Computed values

Calculations on an O atom (bonded to 2 In and 1 Ga; 3.39 Å from the defect) at an O vacancy (charge 0; the missing O was bonded to 3 In and 1 Zn; nearest metals Zn at 1.6 Å, In at 1.6 Å, In at 2.3 Å, In at 2.5 Å and Ga at 3.6 Å) in amorphous InGaZnO4 with r²SCAN (remark: not checked against measurements; a learned potential made the glass; with the core hole its sign may differ) yield an initial-state contribution to the O 1s binding energy shift from the average over O atoms in the defect-free film of -0.04 eV and an O 1s binding energy shift in the initial-state approximation, relative to the same atom without the defect of 0.12 eV.